Calculated properties

Ti3Ni3AlSi2 [#189] was studied in r2SCAN, where its energy above competing phases equals 39 meV/atom. Within r2SCAN, Cd2(CN2)F2 [#10] is found to have an energy above competing phases of 47 meV/atom. Within r2SCAN+rVV10, Tl2ZnBr4 [#132] is found to have an energy above competing phases of 30 meV/atom. MnFeO2(OH)2 [#43] was studied in r2SCAN, where its energy above competing phases equals 30 meV/atom. Within r2SCAN, K2PdAs2 [Cmcm] is found to have an energy above competing phases of -75 meV/atom. Li2FeO3 [Cc] was studied in r2SCAN+U, where its energy above competing phases equals 5 meV/atom. Ti3Nb6Se [#63] was studied in r2SCAN+rVV10, where its energy above competing phases equals 45 meV/atom and its states at Fermi level equals 1.10 per eV per atom. Within r2SCAN+U, Co2V4O13 [#12] is found to have an energy above competing phases of 54 meV/atom. Within r2SCAN+U, iron tetrafluoride [#113] is found to have an energy above competing phases of 37 meV/atom. Within PBE, YCuAsH [#156] is found to have an energy above competing phases of 12 meV/atom. Within HSEsol, AgGaSiS4 [#82] is found to have an energy above competing phases of 3 meV/atom. Within r2SCAN+rVV10, CaBi2Te4 [R-3m] is found to have an energy above competing phases of 26 meV/atom. Within r2SCAN, LuIr2B2 [#70] is found to have an energy above competing phases of 15 meV/atom.